{"compound": "CoNiPt", "space_group": "#156", "method": "r2SCAN", "density of states within about 0.4 eV of the Fermi energy [states/eV per atom]": 0.977, "electron spin polarization in an energy window around EF [%]": -68.48, "maximum spin magnetic moment on a single atom [μB]": 1.996}
{"compound": "Sn2Cu5Te7", "space_group": "C2", "system": "In substituting for Cu (site 2 of 3), 20% In", "method": "PBE+D3", "density of states within about 0.4 eV of the Fermi energy [states/eV per atom]": 0.336}